Simulation summary

LiZrIrSi (F-43m) / DFT (r2SCAN) / ΔE_f -0.91 eV/atom
HfNSc2 (Immm) / r2SCAN+SOC / ΔE_f -1.02 eV/atom